First-principles data

When subsurface interstitial C under the Al-terminated NiAl(100) surface (1.5 C atoms/nm², most stable site 2.15 to 4.3 Å deep) is calculated with rev-vdW-DF2, the height of C relative to the top atomic plane of the clean surface is -2.90 Å, the nearest-neighbor C–Al distance is 1.89 Å, the nearest-neighbor C–Ni distance is 1.95 Å and the Bader charge of the carbon atom is -1.75 e.